DFT results

Within r²SCAN+rVV10, Mo2/MoS2 monolayer, freestanding, with 1 in 16 top S atoms vacant (unreacted with the surface) (remark: this method missed its lab check; only one of the forms has an atom in the vacancy; rests on an intact structure that is metastable against reacting with the surface; the flat form isn't level) is found to have an energy of the heaped or upright form less the flat-lying form of 2.80 eV.

indium cluster (n = 3) on a bare TiN(100) substrate (unreacted with the surface) was studied in PBEsol (remark: the same calculation in r2SCAN+rVV10 missed its lab check), where its energy of the heaped or upright form less the flat-lying form equals 0.78 eV.

Within RPBE, cobalt cluster (n = 3) on a bare RuO2(110) substrate (unreacted with the surface) (remark: the same calculation in r2SCAN+rVV10 missed its lab check; rests on an intact structure that is metastable against reacting with the surface; the slab's magnetism may be an artefact) is found to have an energy of the heaped or upright form less the flat-lying form of 0.61 eV.

Within rev-vdW-DF2, a 4-atom Zn cluster on bare α-Al2O3(0001) (unreacted with the surface) (remark: the same calculation in r2SCAN+rVV10 missed its lab check; the flat form isn't level) is found to have an energy of the heaped or upright form less the flat-lying form of -0.23 eV.

a 6-atom In cluster on graphene (unreacted with the surface) was studied in rev-vdW-DF2 (remark: the same calculation in r2SCAN+rVV10 missed its lab check), where its energy of the heaped or upright form less the flat-lying form equals -0.13 eV.

a 2-atom Pd cluster on monolayer WSe2 (unreacted with the surface) was studied in r²SCAN+rVV10 (remark: this method missed its lab check), where its energy of the heaped or upright form less the flat-lying form equals 1.91 eV.

an Pd_4 cluster adsorbed on the α-cristobalite SiO2(101) surface at a coverage of 4.9 single silanols/nm² (unreacted with the surface) was studied in PBEsol (remark: the same calculation in r2SCAN+rVV10 missed its lab check; may include a change of the surface itself; the flat form isn't level), where its energy of the heaped or upright form less the flat-lying form equals -1.49 eV.

Within r²SCAN+rVV10, Al_2 on one layer of hexagonal BN (h-BN) (unreacted with the surface) (remark: this method missed its lab check) is found to have an energy of the heaped or upright form less the flat-lying form of 0.22 eV.

a 6-atom Al cluster on bare θ-TaN(0001), ending in Ta (unreacted with the surface) was studied in PBEsol (remark: the same calculation in r2SCAN+rVV10 missed its lab check), where its energy of the heaped or upright form less the flat-lying form equals 1.78 eV.

Within r²SCAN+rVV10, the In_3 cluster on Ru(0001) with a 1/4 ML (2×2) O overlayer in hcp hollow sites (unreacted with the surface) (remark: this method missed its lab check; the slab's magnetism may be an artefact; the heaped form may be barely stable, or a saddle) is found to have an energy of the heaped or upright form less the flat-lying form of 1.27 eV.

Within HSE06+D3(BJ)//r²SCAN+rVV10, Pt_6 supported on CH3-passivated Si(111), every top-layer Si atom capped by a single CH3 (unreacted with the surface) (remark: the same calculation in r2SCAN+rVV10 missed its lab check; may include a change of the surface itself; a larger cell may hold a lower, longer shape; rests on an intact structure that is metastable against reacting with the surface; the program warned about an electronic state) is found to have an energy of the heaped or upright form less the flat-lying form of -1.16 eV.

Co4 cluster on Cu(111) (unreacted with the surface) was studied in r²SCAN+rVV10 (remark: this method missed its lab check), where its energy of the heaped or upright form less the flat-lying form equals 0.67 eV.